Relaxed structures from a DFT study of the aqueous oxidation of the Si-Si bond of SiH(OH)2-SiH3 (a cluster model of silicon) by peracetic acid with HF; 3 further explicit waters, its parts already together, multistep oxidation

They can include metastable forms and fragments. Learned potentials proposed many of the starting structures.

The reactants' complex (2 C, 1 F, 17 H, 8 O and 2 Si atoms, singlet), relaxed in B3LYP-D4 in a continuum of water:
30
pbc="F F F"
O 1.303 0.932 -1.695
Si -0.284 1.228 -2.073
O -1.255 1.103 -0.732
Si -0.877 -0.353 -3.704
O -0.68 2.11 1.651
O -0.953 0.911 2.38
C 0.111 0.09 2.481
C -0.241 -1.153 3.234
O 1.2 0.343 2
F 0.122 -2.885 -0.33
O -2.062 -1.295 0.02
O 1.91 -1.288 -0.222
O 2.258 2.346 0.348
H 1.715 1.536 -1.01
H -0.426 2.639 -2.505
H -1.56 0.189 -0.442
H -0.641 -1.728 -3.191
H -0.062 -0.157 -4.933
H -2.314 -0.216 -4.06
H -0.903 1.824 0.712
H -1.263 -1.12 3.63
H 0.484 -1.284 4.051
H -0.135 -2.003 2.543
H 0.899 -2.2 -0.29
H -1.308 -1.919 -0.072
H -2.255 -1.272 0.97
H 1.848 -0.858 0.656
H 1.714 -0.553 -0.856
H 1.794 1.805 1.023
H 1.862 3.229 0.416

The products' complex (2 C, 1 F, 17 H, 8 O and 2 Si atoms, singlet), relaxed in B3LYP-D4 in a continuum of water:
30
pbc="F F F"
O 1.375 -3.361 0.342
Si 1.111 -2.372 1.614
O 1.027 -0.794 1.158
Si -1.929 -2.888 2.357
O -0.295 -2.692 2.376
O 1.219 2.812 -0.926
C 0.214 3.498 -0.749
C 0.178 4.98 -0.98
O -0.937 3.003 -0.334
F -0.347 -3.197 -1.695
O 1.925 0.198 -1.147
O -0.388 -0.856 -2.095
O -1.202 0.43 0.169
H 0.752 -3.348 -0.425
H 2.21 -2.606 2.559
H 1.515 -0.485 0.348
H -2.346 -3.387 3.687
H -2.308 -3.866 1.309
H -2.589 -1.589 2.079
H -0.379 -2.15 -1.884
H -0.09 5.489 -0.041
H -0.606 5.216 -1.716
H 1.15 5.338 -1.338
H -0.921 2.008 -0.161
H 1.682 1.154 -1.067
H 2.829 0.169 -1.495
H 0.534 -0.531 -1.933
H -0.892 -0.433 -1.357
H -0.475 -0.003 0.681
H -2.019 0.264 0.665

An intermediate (2 C, 1 F, 17 H, 8 O and 2 Si atoms, singlet), relaxed in B3LYP-D4 in a continuum of water:
30
pbc="F F F"
O -0.518 -0.437 -0.347
Si 0.357 -0.489 1.099
O 1.905 -0.382 0.062
Si 0.946 -2.571 2.074
O -1.134 -0.723 2.145
O -1.989 0.453 2.272
C -3.038 0.454 1.434
C -3.952 1.611 1.708
O -3.203 -0.381 0.562
F 2.312 -1.984 -1.71
O 2.071 1.529 -1.705
O 2.872 -0.041 -3.579
O -0.449 1.776 -1.903
H -1.465 -0.639 -0.21
H 0.667 0.818 1.729
H 2.712 -0.334 0.601
H 1.372 -2.384 3.49
H 2.084 -3.214 1.359
H -0.181 -3.544 2.075
H 2.388 0.99 -2.519
H -4.068 2.191 0.78
H -3.579 2.254 2.514
H -4.94 1.207 1.981
H 2.697 -0.869 -3.082
H 2.053 0.846 -0.948
H 1.072 1.75 -1.853
H 2.285 -0.075 -4.352
H 2.134 -1.335 -0.939
H -0.819 2.533 -1.422
H -0.59 0.988 -1.315

An intermediate (2 C, 1 F, 17 H, 8 O and 2 Si atoms, singlet), relaxed in B3LYP-D4 in a continuum of water:
30
pbc="F F F"
O -0.676 -0.233 -0.668
Si 0.078 -0.041 0.826
O 1.714 0.182 -0.182
Si 0.977 -1.941 1.9
O -1.412 -0.302 1.817
O -2.365 0.8 1.776
C -3.364 0.622 0.893
C -4.407 1.688 1.04
O -3.395 -0.294 0.09
F 1.365 -0.714 -4.133
O -0.142 0.807 -3.045
O 2.514 -1.673 -1.849
O 3.804 0.986 1.227
H -1.624 -0.46 -0.589
H 0.292 1.342 1.303
H 2.51 0.498 0.34
H 2.151 -1.524 2.718
H 1.473 -2.895 0.87
H 0.038 -2.671 2.79
H 0.723 -0.044 -3.678
H -4.692 2.047 0.041
H -4.062 2.519 1.666
H -5.293 1.227 1.506
H 2.121 -2.528 -1.614
H 0.274 1.674 -2.916
H -0.328 0.452 -2.128
H 2.019 -0.543 -0.818
H 2.13 -1.44 -2.722
H 3.813 0.53 2.085
H 3.762 1.93 1.45
